Task: estimate the optB88-vdW//r2SCAN+rVV10 result for the reaction O-H* + SiMe3(NMe2) → O-SiMe3* + HNMe2 (SiMe3(NMe2) = (dimethylamino)trimethylsilane) on dried a-SiO2 with strained, exposed Si sites and 1.4 free OH/nm² (1.45 nm² cell) (remark: not checked against measurements; one patch of a glass that a learned potential made; the slab has a lower form).
Answer: reaction energy before product desorption, relative to the separated reactants -1.71 eV, reaction energy between isolated reactants and isolated products -1.10 eV and energy of desorption of the volatile product 0.61 eV

Q: What does DD-r2SCAN give for Y_Al–O_N in AlN (in its lowest form at each charge) (remark: not checked against measurements)?
A: The relaxation volume of the defect with charge -1, electron chemical potential at the VBM is 17.7 Å³, the relaxation volume ΔV_rel of the -1 charge state, Fermi energy at the conduction band edge is 10.7 Å³, the dΔE_f/dε for (001) in-plane biaxial strain (positive in tension), q = -1, εF = 0 at the VBM is -453 meV/%, the rate of change of the formation energy with uniaxial-stress tensile strain along [100], q = -1, Fermi energy at the valence band edge, lowest value over orientations is -170 meV/% and the max ∂E_form/∂ε for [100] uniaxial stress, tension positive, maximum taken over orientations, charge state q = -1, εF = VBM is -156 meV/%.

Q: What does RPBE//rev-vdW-DF2 give for the reaction AlH3(N(CH3)3)* → AlH3* + N(CH3)3* on Al-terminated θ-CuAl2(001) precovered with 2.2 dmap per nm² (1.83 nm² cell, dmap: 1-dimethylamino-2-propoxide) (remark: the surface itself rearranges; no saddle, and the path may rise further; the top lies below the separated reactants or products)?
A: The energy of the highest point on the proposed path relative to the gas-phase reactant is 0.24 eV.

Task: estimate the r2SCAN with HSE06 band edges result for interstitial Cu in CuAu-ordered GaAlAs2 (space group P-4m2) (an ordered alloy, with the pure elements as reservoirs) (remark: a lower state may be missing; not checked against measurements).
Answer: E_form (EF at midgap) 1.52 eV and equilibrium charge state for a mid-gap Fermi level 1 e

Q: What does r2SCAN meta-GGA give for a Zn atom (bonded to 4 O; 3.27 Å from the defect) at an O vacancy (charge 0; the missing O was bonded to 1 In, 1 Ga and 1 Zn; nearest metals Ga at 1.4 Å, In at 1.8 Å, Zn at 2.4 Å, Zn at 3.2 Å and Zn at 3.3 Å) in amorphous 1:1:2 indium-gallium-zinc oxide (remark: such values missed their lab check; a learned potential made the glass)?
A: The C_Q(⁶⁷Zn) is -17.7 MHz and the quadrupolar asymmetry is 0.50.

Task: estimate the transition-state theory on ωB97M-V//PBE0-D3(BJ) result for the gas-phase reaction Mg(EtCp)2 + NH3 → Mg(EtCp)(NH2) + EtCpH (remark: not checked against measurements; the saddle lies below the separated products; the barrier from the reactants' complex may be much higher).
Answer: log10(k_obs/s⁻¹) under pseudo-first-order conditions, 100 Pa co-reactant, 200 °C -5.2, log10(k_obs/s⁻¹) under pseudo-first-order conditions, 100 Pa co-reactant, 300 °C -3.8 and log10(k_obs/s⁻¹) under pseudo-first-order conditions, 100 Pa co-reactant, 400 °C -2.8

Task: estimate the PBEsol ΔSCF on r2SCAN+rVV10 geometries result for a Si atom (in Cl2HSi; bonded to H and 2 Cl, and to 3 Cu of the surface) of reacted SiHCl3 (split into Cl2HSi (on Cu) and Cl (on Cu)) on adsorbate-free Cu (111) facet (coverage 1.14 per nm²) (remark: not checked against measurements; other products may be lower).
Answer: Si 2p3/2 binding energy shift vs. gaseous SiHCl3 (reference Si bonded to H and 3 Cl) after adding the work function of the surface without the adsorbate -3.63 eV

Q: What does harmonic transition-state theory on r2SCAN+rVV10//rev-vdW-DF2 give for decomposition of adsorbed AlH(CH3)2Cl to adsorbed AlH(CH3)Cl and adsorbed CH3 on Al/Ir-terminated IrAl(110) (remark: the same calculation in rev-vdW-DF2 missed its lab check on barriers; a bond is so stretched that an adsorbate may be little more than its pieces; the barrier may be far too high, as the path may not begin at the reactant's lowest pose; no saddle, as the path falls straight to the products)?
A: The log10 of the forward rate constant in s⁻¹ at 200 °C is 12.1, the log10 of the forward rate constant in s⁻¹ at 300 °C is 12.3, the log10 of the forward rate constant in s⁻¹ at 400 °C is 12.4 and the log10(k_rev/s⁻¹) at 300 °C, per site at unit coverages is 8.2.

Task: estimate the HSE06 hybrid DFT result for Ru_Hf in monoclinic HfO2 (space group P21/c) (charge 0, spin 1, about C1 symmetry).
Answer: total hafnium spin population 0.02 electrons, total oxygen spin population 0.39 electrons and total ruthenium spin population 1.59 electrons

Task: estimate the r2SCAN ΔSCF on r2SCAN+rVV10 geometries result for an N atom (bonded to 2 C and Zr) of intact adsorbed ZrCp(NMe2)3 on bare a-InGaZnO4 (coverage 0.86 per nm²) (remark: not checked against measurements; one small patch, and a learned potential made the glass; at best metastable, as a reacted form is lower).
Answer: N 1s binding energy shift with respect to N bound to 2 C and one Zr in gas-phase CpZr(NMe2)3 0.44 eV, initial-state part of the N 1s shift (relative to N bonded to 2 C and Zr in gaseous ZrCp(NMe2)3) 1.49 eV and final-state (screening) part of the N 1s shift (relative to N bonded to 2 C and Zr in gaseous ZrCp(NMe2)3) -1.05 eV

Q: What does RPBE give for a 3-atom Ta cluster on bare θ-TaN(0001), ending in Ta (lowest form found, unreacted with the surface) (remark: the same calculation in r2SCAN+rVV10 missed its lab check)?
A: The per-atom dissociation energy of the supported cluster into isolated adatoms is 0.58 eV, the binding energy of one atom to the rest of the adsorbed cluster, relative to an isolated adatom (positive if bound) is 0.87 eV, the energy per atom relative to the bulk metal is 0.71 eV and the Eb/n relative to isolated gas-phase atoms (positive = bound) is 6.76 eV.

Q: What does GGA-PBEsol give for the Σ67 (337)[1-10] symmetric tilt grain boundary in rock-salt TiN (remark: not checked against measurements)?
A: The W_sep (work of separation) is 3.11 J/m2.